Calculated properties

Compound & Symmetry & Method & Remark & Highest phonon wavenumber at q = 0 (without LO–TO splitting) [1/cm] \\
\hline
ScSbSe$_{2}$Te & R3m & PBE+D3(BJ) & without LO-TO splitting & 255 \\
Cd2AsCl & P3m1 & PBE & without LO-TO splitting & 199 \\